Q: What does DFT-r2SCAN give for the (110) surface of Pt₄Ge in Cmmm, No. 65?
A: The surface energy is 1.5 J/m².

Q: What does DFT-r2SCAN give for Ru₃IrTe₈ in Pnma, No. 62?
A: The volume is 23 Å³ per atom.

Q: What does DFT-r2SCAN give for V₂Mo₃O₁₄ in P2₁/m, No. 11?
A: The bulk modulus is 90 GPa.

Q: What does DFT-r2SCAN give for Mn4NiBi2 in I4/mcm?
A: The volume is 19 Å³ per atom.

Q: What does DFT-r2SCAN give for the (0001) surface of RbLuO₂ in R-3m, No. 166?
A: The surface energy is 0.6 J/m².

Task: estimate the HSE06, as a correction to r²SCAN result for the (100) surface of Ho₂MgTe₄ in Fd-3m, No. 227 (remark: 4f levels left out).
Answer: ionisation energy by HSE06 5.94 eV and electron affinity by HSE06 4.65 eV

Q: What does DFT-r2SCAN give for the (221) surface of A15 Mo₃Ga?
A: The surface energy is 3.0 J/m².

Q: What does DFT-HSE06 give for ordered Li₃Sb₀.₅As₀.₅ in I4₁/amd, No. 141?
A: The theoretical band gap is 1.4 eV.

Task: estimate the DFT-r2SCAN result for LaMoSbO6 in P21/m.
Answer: energy of formation -2.4 eV per atom

Q: What does DD-r²SCANH with spin-orbit coupling give for Zn₂Al₃Sb₃Te₂ in Imm2, No. 44?
A: The theoretical band gap is 2.0 eV.

Q: What does DFT-HSE06 give for Ni₃Ga₂Ge₃O₁₂ in C2/m, No. 12?
A: The volume is 10 Å³ per atom.

Q: What does DFT-r2SCAN give for the (211) surface of Ni₂BeSi in Fm-3m, No. 225 (spin polarization neglected)?
A: The work function is 4.8 eV.

Q: What does DFT-r2SCAN give for Ti₃Ni₃Sb₄ in I-43d, No. 220?
A: The volume is 17 Å³ per atom.

Task: estimate the DFT-r2SCAN result for the (411) surface of Zr4NbGe3 in I4/mcm.
Answer: surface energy 1.9 J/m²

Task: estimate the DFT-r2SCAN result for τ-Sc₂Ni₂₁B₆.
Answer: bulk modulus 231 GPa

Q: What does DFT-r2SCAN give for Tl₂Ce₂O₇ in Fd-3m, No. 227?
A: The volume is 14 Å³ per atom.

Q: What does DFT-r2SCAN give for Na₆LiScAl₂Sn₂O₁₂ in C2/m, No. 12?
A: The energy of formation is -2.4 eV per atom.

Q: What does r²SCAN+rVV10 give for K2Zr3Pd9P7 in P-6?
A: The density is 7.35 g/cm³, the energy above competing phases is 8 meV/atom, the cohesive energy is 4.87 eV/atom and the states at Fermi level is 0.42 per eV per atom.

Task: estimate the DFT-r2SCAN result for Hf3TiC4 in Pm-3m.
Answer: volume 12 Å³ per atom

Task: estimate the r²SCANh result for Rb2BeH4 in Pnma.
Answer: energy of formation -0.4 eV per atom

Task: estimate the DFT-r2SCAN result for the (0001) surface of LiAgSc2O4 in P-3m1 (against: InP).
Answer: semilocal ionisation energy 3.89 eV and semilocal electron affinity 0.70 eV

Task: estimate the DFT-r2SCAN result for iridarsenite (IrAs2) in P21/c (elements: metals).
Answer: energy of the cheapest swap of two unlike atoms 5.14 eV

Q: What does DFT-r2SCAN give for Sr₁₂Ga₈Al₆O₃₂Te in I-4, No. 82?
A: The density is 4.08 g/cm³, the energy above competing phases is 11 meV/atom and the cohesive energy is 5.53 eV/atom.

Task: estimate the r²SCAN+U result for Li2MnHfO4 in I-4m2.
Answer: volume 10 Å³ per atom